First-principles data

ordered Hf₀.₅Zr₀.₅O₂ [P2₁], substitutional Pb on the Hf site (Pb_Hf), an ordered alloy; DFT-r2SCAN (remark: this charge state isn't settled); Bader charge of the Pb atom (defect charge +2) 2.21 e